First-principles data

an N dangling bond (backed by two Ga and one Al) near the interface of Si3N4 on the polar faces of Al0.25Ga0.75N (0.8 Å into the Al0.25Ga0.75N from interface 2, the N face, (000-1), of Al0.25Ga0.75N against Si3N4, total charge +1, reaction: N-H + H on an anion → bare N + H2) was studied in r2SCAN + harmonic transition-state theory (remark: one path at one site in one model; an end point may not be fully relaxed; the path dips below its start; more than one step, with one saddle converged; a lower spin state wasn't relaxed; only H's modes are counted; no tunnelling; not checked against measurements), where its forward kinetic isotope effect, kH/kD, at 125 °C equals 12.4 and its forward kinetic isotope effect, kH/kD, at 400 °C equals 4.2. vacant O site near the boundary between non-crystalline Al2O3 and non-crystalline In3GaZn2O8 (2.6 Å into the amorphous In3GaZn2O8 from interface 1, total charge +2, reaction: among the atoms of H in the O vacancy + H on a nearby anion, a step that breaks In-H, Zn-H and O-H and forms In-H and O-H) was studied in r2SCAN + harmonic transition-state theory (remark: one path at one site in one model; a more direct path may be much lower; only H's modes are counted; no tunnelling; not checked against measurements), where its forward kinetic isotope effect, kH/kD, at 125 °C equals 2.0, its forward kinetic isotope effect, kH/kD, at 400 °C equals 1.5, its reverse H/D kinetic isotope effect at 125 °C equals 2.0 and its reverse H/D kinetic isotope effect at 400 °C equals 1.5. an O vacancy near the SiO2/strained-Si0.75Ge0.25(001) interface, strain set by Si (0.1 Å into the amorphous SiO2 from interface 1, total charge 0, reaction: Si-Si + H2 → Si-H + H-Si) was studied in r2SCAN + harmonic transition-state theory (remark: one path at one site in one model; only H's modes are counted; no tunnelling; not checked against measurements), where its forward kinetic isotope effect, kH/kD, at 125 °C equals 2.2, its forward kinetic isotope effect, kH/kD, at 400 °C equals 2.1, its reverse H/D kinetic isotope effect at 125 °C equals 2.5 and its reverse H/D kinetic isotope effect at 400 °C equals 1.9. Within r2SCAN + harmonic transition-state theory, a regular Al-O bond near the interface of Al2O3 on Ga-terminated GaAs(001) (1.2 Å into the amorphous Al2O3 from interface 1, the upper cation-terminated (001) face of GaAs against Al2O3, total charge 0, reaction: Al-O + H2O → Al-OH + H-O) (remark: one path at one site in one model; only H's modes are counted; no tunnelling; not checked against measurements) is found to have a forward kinetic isotope effect, kH/kD, at 125 °C of 3.9 and a forward kinetic isotope effect, kH/kD, at 400 °C of 2.4. an O dangling bond (backed by one Si) near the interface of SiO2 on the polar faces of 4H-SiC (3.3 Å into the amorphous SiO2 from interface 1, the Si face, (0001), of 4H-SiC against SiO2, total charge 0, reaction: O-H → bare O + H on a nearby anion) was studied in r2SCAN + harmonic transition-state theory (remark: one path at one site in one model; only H's modes are counted, with one too many at the saddle; no tunnelling; not checked against measurements), where its forward kinetic isotope effect, kH/kD, at 125 °C equals 1.8 and its forward kinetic isotope effect, kH/kD, at 400 °C equals 1.4. Within r2SCAN + harmonic transition-state theory, an O vacancy near the interface of amorphous Al2O3 on ZnO(11-20) (5.5 Å into the ZnO from interface 1, total charge +1, reaction: H in the O vacancy → the vacancy + H on a nearby anion) (remark: one path at one site in one model; only H's modes are counted; no tunnelling; not checked against measurements) is found to have a forward kinetic isotope effect, kH/kD, at 125 °C of 1.4 and a forward kinetic isotope effect, kH/kD, at 400 °C of 1.4. vacant O site near the boundary between non-crystalline Al2O3 and non-crystalline InGa3Zn2O8 (2.6 Å into the amorphous InGa3Zn2O8 from interface 1, total charge +1, reaction: H in the O vacancy → the vacancy + H on a nearby anion) was studied in r2SCAN + harmonic transition-state theory (remark: one path at one site in one model; only H's modes are counted; no tunnelling; not checked against measurements), where its forward kinetic isotope effect, kH/kD, at 125 °C equals 1.9 and its forward kinetic isotope effect, kH/kD, at 400 °C equals 1.6. Within r2SCAN + harmonic transition-state theory, O-vacancy defect near the interface between Si4O5N2 and Si(001) (4.7 Å into the amorphous Si4O5N2 from interface 1, total charge 0, reaction: among the atoms of Si-Si + H2, a step that breaks H-H and forms Si-H and Si-H) (remark: one path at one site in one model; a more direct path may be much lower; may include a change elsewhere in the stack; only H's modes are counted; no tunnelling; not checked against measurements) is found to have a forward kinetic isotope effect, kH/kD, at 125 °C of 1.8, a forward kinetic isotope effect, kH/kD, at 400 °C of 1.9, a reverse H/D kinetic isotope effect at 125 °C of 2.5 and a reverse H/D kinetic isotope effect at 400 °C of 1.8. Within r2SCAN + harmonic transition-state theory, three-coordinated Si defect (2 × N, 1 × O neighbors) near the interface of Si(001) with Si2N2O (3.4 Å into the amorphous Si2N2O from interface 2, total charge +1, reaction: Si-H + H on an anion → bare Si + H2) (remark: one path at one site in one model; the bonds that change differ from those named; the reactants have a lower arrangement; only H's modes are counted, with one too many at the saddle; no tunnelling; not checked against measurements) is found to have a forward kinetic isotope effect, kH/kD, at 125 °C of 2.5 and a forward kinetic isotope effect, kH/kD, at 400 °C of 1.6. Within r2SCAN + harmonic transition-state theory, a single oxygen vacancy near the interface between (100)-oriented orthorhombic Hf0.5Zr0.5O2 and the amorphous SiO2 beneath it (1.8 Å into the orthorhombic Hf0.5Zr0.5O2 from interface 1, total charge 0, reaction: the O vacancy + H2 → 2 H on its cations) (remark: one path at one site in one model; only H's modes are counted; no tunnelling; not checked against measurements) is found to have a forward kinetic isotope effect, kH/kD, at 125 °C of 2.4, a forward kinetic isotope effect, kH/kD, at 400 °C of 2.2, a reverse H/D kinetic isotope effect at 125 °C of 1.3 and a reverse H/D kinetic isotope effect at 400 °C of 1.3. Within r2SCAN + harmonic transition-state theory, a Si dangling bond (backed by three Si, a centre of the Pb family) near the interface of SiO2 on Si(110) (0.9 Å into the Si from interface 1, total charge 0, reaction: Si• + HF → Si-F + H) (remark: one path at one site in one model; the released atom ends up bonded, not free; only H's modes are counted; no tunnelling; not checked against measurements) is found to have a forward kinetic isotope effect, kH/kD, at 125 °C of 6.5, a forward kinetic isotope effect, kH/kD, at 400 °C of 2.9, a reverse H/D kinetic isotope effect at 125 °C of 2.2 and a reverse H/D kinetic isotope effect at 400 °C of 1.7. Within r2SCAN + harmonic transition-state theory, a regular Si-Ge bond near the interface of SiO2 on Ge(001) (0.2 Å into the amorphous SiO2 from interface 2, total charge 0, reaction: Si-Ge + H2 → Si-H + H-Ge) (remark: one path at one site in one model; the reactants have a lower arrangement; only H's modes are counted; no tunnelling; not checked against measurements) is found to have a forward kinetic isotope effect, kH/kD, at 125 °C of 2.2 and a forward kinetic isotope effect, kH/kD, at 400 °C of 2.1. Within r2SCAN + harmonic transition-state theory, an AsGaIn≡As• centre near the interface of Al2O3 on As-terminated In0.5Ga0.5As(001) (1.4 Å into the In0.5Ga0.5As from interface 2, the lower As-terminated (001) face of In0.5Ga0.5As against Al2O3, total charge 0, reaction: As-H → bare As + H in a nearby bond) (remark: one path at one site in one model; the bonds that change differ from those named; the reactants have a lower arrangement; only H's modes are counted; no tunnelling; not checked against measurements) is found to have a forward kinetic isotope effect, kH/kD, at 125 °C of 2.2 and a forward kinetic isotope effect, kH/kD, at 400 °C of 1.7. Within r2SCAN + harmonic transition-state theory, V_O defect in the interface region of a-SiO2 on a-InGaZnO4, interface model 2 (3.4 Å into the amorphous InGaZnO4 from interface 2, total charge +2, reaction: H in the O vacancy + H on a nearby anion → the vacancy + H2) (remark: one path at one site in one model; only H's modes are counted, with one too many at the saddle; no tunnelling; not checked against measurements) is found to have a forward kinetic isotope effect, kH/kD, at 125 °C of 1.5 and a forward kinetic isotope effect, kH/kD, at 400 °C of 1.1. Within r2SCAN + harmonic transition-state theory, an N vacancy near the interface of a SiO2 layer on the polar faces of Al0.25Ga0.75N (1.3 Å into the Al0.25Ga0.75N from interface 1, the metal face, (0001), of Al0.25Ga0.75N against SiO2, total charge +1, reaction: the N vacancy + H2 → 2 H on its cations) (remark: one path at one site in one model; only H's modes are counted; no tunnelling; not checked against measurements) is found to have a forward kinetic isotope effect, kH/kD, at 125 °C of 2.2, a forward kinetic isotope effect, kH/kD, at 400 °C of 2.1, a reverse H/D kinetic isotope effect at 125 °C of 1.3 and a reverse H/D kinetic isotope effect at 400 °C of 1.4. the •Si≡Si3 defect near the HfSiO4/Si(001) interface (0.6 Å into the Si from interface 1, the upper (001) face of Si against HfSiO4, total charge 0, reaction: Si• + H2 → Si-H + H) was studied in r2SCAN + harmonic transition-state theory (remark: one path at one site in one model; the released atom ends up bonded, not free; only H's modes are counted; no tunnelling; the same calculation in HSE06 missed its lab check), where its forward kinetic isotope effect, kH/kD, at 125 °C equals 4.6 and its forward kinetic isotope effect, kH/kD, at 400 °C equals 2.8. an O vacancy near the interface of amorphous ZrO2 on amorphous Al2O3 (0.1 Å into the amorphous Al2O3 from interface 1, total charge +1, reaction: H in the O vacancy → the vacancy + H on a nearby anion) was studied in r2SCAN + harmonic transition-state theory (remark: one path at one site in one model; only H's modes are counted; no tunnelling; not checked against measurements), where its forward kinetic isotope effect, kH/kD, at 125 °C equals 1.6 and its forward kinetic isotope effect, kH/kD, at 400 °C equals 1.5. Within r2SCAN + harmonic transition-state theory, an O3≡Si• dangling bond near the SiO2/Si0.5Ge0.5(001) interface, with the Si0.5Ge0.5 pseudomorphically strained to Si (3.6 Å into the amorphous SiO2 from interface 2, total charge +1, reaction: Si-H + H on an anion → bare Si + H2) (remark: one path at one site in one model; only H's modes are counted; no tunnelling; the same calculation in HSE06 missed its lab check) is found to have a forward kinetic isotope effect, kH/kD, at 125 °C of 4.2, a forward kinetic isotope effect, kH/kD, at 400 °C of 2.5, a reverse H/D kinetic isotope effect at 125 °C of 1.7 and a reverse H/D kinetic isotope effect at 400 °C of 1.8. a regular O atom near the interface of amorphous HfO2 on amorphous In2O3 (2.4 Å into the amorphous In2O3 from interface 1, total charge +1, reaction: O-H → H on another O, sought towards the channel's middle) was studied in r2SCAN + harmonic transition-state theory (remark: one path at one site in one model; only H's modes are counted; no tunnelling; not checked against measurements), where its forward kinetic isotope effect, kH/kD, at 125 °C equals 3.8, its forward kinetic isotope effect, kH/kD, at 400 °C equals 2.3, its reverse H/D kinetic isotope effect at 125 °C equals 3.7 and its reverse H/D kinetic isotope effect at 400 °C equals 2.3. Within r2SCAN + harmonic transition-state theory, an O vacancy in the near-interface region of crystalline monoclinic HfO2(001) on amorphous SiO2 (0.6 Å into the amorphous SiO2 from interface 1, total charge 0, reaction: the O vacancy + H2 → 2 H on its cations) (remark: one path at one site in one model; a lower spin state wasn't relaxed; only H's modes are counted, with one too many at the saddle; no tunnelling; not checked against measurements) is found to have a forward kinetic isotope effect, kH/kD, at 125 °C of 1.2, a forward kinetic isotope effect, kH/kD, at 400 °C of 1.3, a reverse H/D kinetic isotope effect at 125 °C of 1.1 and a reverse H/D kinetic isotope effect at 400 °C of 1.0. Within r2SCAN + harmonic transition-state theory, an In dangling bond (backed by two As and one O) near the interface of HfO2 on In-terminated InAs(001) (0.3 Å into the InAs from interface 1, the upper cation-terminated (001) face of InAs against HfO2, total charge +1, reaction: In-H + H in a bond of the channel → bare In + H2) (remark: one path at one site in one model; the bonds that change differ from those named; only H's modes are counted; no tunnelling; not checked against measurements) is found to have a forward kinetic isotope effect, kH/kD, at 125 °C of 1.6, a forward kinetic isotope effect, kH/kD, at 400 °C of 1.5, a reverse H/D kinetic isotope effect at 125 °C of 2.6 and a reverse H/D kinetic isotope effect at 400 °C of 2.2. Within r2SCAN + harmonic transition-state theory, vacant O site near the boundary between non-crystalline La2O3 and non-crystalline SiO2 (1.8 Å into the amorphous La2O3 from interface 1, total charge 0, reaction: the O vacancy + H2 → 2 H on its cations) (remark: one path at one site in one model; a lower spin state wasn't relaxed; only H's modes are counted, with one too many at the saddle; no tunnelling; not checked against measurements) is found to have a forward kinetic isotope effect, kH/kD, at 125 °C of 1.1 and a forward kinetic isotope effect, kH/kD, at 400 °C of 1.0. the dangling orbital on indium coordinated by two P and one O in the vicinity of the interface that Al2O3 forms with the In-terminated (001) surface of InP (0.5 Å into the InP from interface 1, the upper cation-terminated (001) face of InP against Al2O3, total charge +1, reaction: In-H + H in a bond of the channel → bare In + H2) was studied in r2SCAN + harmonic transition-state theory (remark: one path at one site in one model; the bonds that change differ from those named; an end point may not be fully relaxed; the path dips below its start; only H's modes are counted; no tunnelling; not checked against measurements), where its forward kinetic isotope effect, kH/kD, at 125 °C equals 3.3 and its forward kinetic isotope effect, kH/kD, at 400 °C equals 2.1. an N dangling bond (backed by three Ga) near the interface of Si3N4 on the polar faces of GaN (0.9 Å into the GaN from interface 2, the N face, (000-1), of GaN against Si3N4, total charge 0, reaction: N• + H2 → N-H + H) was studied in r2SCAN + harmonic transition-state theory (remark: one path at one site in one model; the released atom ends up bonded, not free; an end point may not be fully relaxed; only H's modes are counted; no tunnelling; not checked against measurements), where its forward kinetic isotope effect, kH/kD, at 125 °C equals 2.7, its forward kinetic isotope effect, kH/kD, at 400 °C equals 2.2, its reverse H/D kinetic isotope effect at 125 °C equals 4.3 and its reverse H/D kinetic isotope effect at 400 °C equals 2.3. an O vacancy defect near the interface of an amorphous Al2O3 film with a β-Ga2O3(-201) substrate (6.0 Å into the β-Ga2O3 from interface 1, total charge +1, reaction: H in the O vacancy → the vacancy + H on a nearby anion) was studied in r2SCAN + harmonic transition-state theory (remark: one path at one site in one model; only H's modes are counted; no tunnelling; not checked against measurements), where its forward kinetic isotope effect, kH/kD, at 125 °C equals 1.7, its forward kinetic isotope effect, kH/kD, at 400 °C equals 1.5, its reverse H/D kinetic isotope effect at 125 °C equals 4.6 and its reverse H/D kinetic isotope effect at 400 °C equals 2.6. vacant O site near the boundary between non-crystalline HfO2 and non-crystalline InGaZn4O7 (0.9 Å into the amorphous InGaZn4O7 from interface 2, total charge +1, reaction: H in the O vacancy → the vacancy + H on a nearby anion) was studied in r2SCAN + harmonic transition-state theory (remark: one path at one site in one model; an end point may not be fully relaxed; only H's modes are counted; no tunnelling; not checked against measurements), where its forward kinetic isotope effect, kH/kD, at 125 °C equals 1.9, its forward kinetic isotope effect, kH/kD, at 400 °C equals 1.6, its reverse H/D kinetic isotope effect at 125 °C equals 5.0 and its reverse H/D kinetic isotope effect at 400 °C equals 2.7. Within r2SCAN + harmonic transition-state theory, an N vacancy near the interface of SiO2 on the polar faces of GaN (3.9 Å into the GaN from interface 1, the Ga face, (0001), of GaN against SiO2, total charge +2, reaction: H in the N vacancy → the vacancy + H on a nearby anion) (remark: one path at one site in one model; only H's modes are counted; no tunnelling; not checked against measurements) is found to have a forward kinetic isotope effect, kH/kD, at 125 °C of 1.2, a forward kinetic isotope effect, kH/kD, at 400 °C of 1.3, a reverse H/D kinetic isotope effect at 125 °C of 4.4 and a reverse H/D kinetic isotope effect at 400 °C of 2.6. Within r2SCAN + harmonic transition-state theory, a regular O atom near the interface of amorphous HfO2 on amorphous InGa3Zn2O8 (0.7 Å into the amorphous InGa3Zn2O8 from interface 1, total charge +1, reaction: O-H → H on another O, sought towards the channel's middle) (remark: one path at one site in one model; only H's modes are counted, with one too many at the saddle; no tunnelling; not checked against measurements) is found to have a forward kinetic isotope effect, kH/kD, at 125 °C of 2.1, a forward kinetic isotope effect, kH/kD, at 400 °C of 1.5, a reverse H/D kinetic isotope effect at 125 °C of 2.3 and a reverse H/D kinetic isotope effect at 400 °C of 1.5. vacant O site near the boundary between non-crystalline ZrO2 and non-crystalline SiO2 (1.2 Å into the amorphous ZrO2 from interface 1, total charge +2, reaction: H in the O vacancy + H on a nearby anion → the vacancy + H2) was studied in r2SCAN + harmonic transition-state theory (remark: one path at one site in one model; an end point may not be fully relaxed; only H's modes are counted, with one too many at the saddle; no tunnelling; not checked against measurements), where its forward kinetic isotope effect, kH/kD, at 125 °C equals 1.7, its forward kinetic isotope effect, kH/kD, at 400 °C equals 1.3, its reverse H/D kinetic isotope effect at 125 °C equals 0.9 and its reverse H/D kinetic isotope effect at 400 °C equals 1.1. a Si dangling bond (backed by two Ge and one O) near the interface of HfO2/SiO2 on Si0.75Ge0.25(001) strained to Si (0.4 Å into the Si0.75Ge0.25 from interface 4, the lower (001) face of Si0.75Ge0.25 against SiO2, total charge 0, reaction: among the atoms of Si• + H2S, a step that breaks Hf-S and forms Si-S and Hf-H) was studied in r2SCAN + harmonic transition-state theory (remark: one path at one site in one model; a more direct path may be much lower; only H's modes are counted, with one too many at the saddle; no tunnelling; not checked against measurements), where its forward kinetic isotope effect, kH/kD, at 125 °C equals 1.6, its forward kinetic isotope effect, kH/kD, at 400 °C equals 1.3, its reverse H/D kinetic isotope effect at 125 °C equals 0.7 and its reverse H/D kinetic isotope effect at 400 °C equals 0.8. vacant O site near the boundary between non-crystalline Al2O3 and non-crystalline InGaZn4O7 (1.0 Å into the amorphous InGaZn4O7 from interface 1, total charge +1, reaction: H in the O vacancy → the vacancy + H on a nearby anion) was studied in r2SCAN + harmonic transition-state theory (remark: one path at one site in one model; only H's modes are counted; no tunnelling; not checked against measurements), where its forward kinetic isotope effect, kH/kD, at 125 °C equals 1.8, its forward kinetic isotope effect, kH/kD, at 400 °C equals 1.6, its reverse H/D kinetic isotope effect at 125 °C equals 4.8 and its reverse H/D kinetic isotope effect at 400 °C equals 2.6. Within r2SCAN + harmonic transition-state theory, vacant O site near the boundary between non-crystalline Al2O3 and non-crystalline SiO2 (1.2 Å into the amorphous Al2O3 from interface 1, total charge +1, reaction: H in the O vacancy → the vacancy + H on a nearby anion) (remark: one path at one site in one model; an end point may not be fully relaxed; may include a change elsewhere in the stack; only H's modes are counted; no tunnelling; not checked against measurements) is found to have a forward kinetic isotope effect, kH/kD, at 125 °C of 1.7, a forward kinetic isotope effect, kH/kD, at 400 °C of 1.5, a reverse H/D kinetic isotope effect at 125 °C of 3.3 and a reverse H/D kinetic isotope effect at 400 °C of 2.2.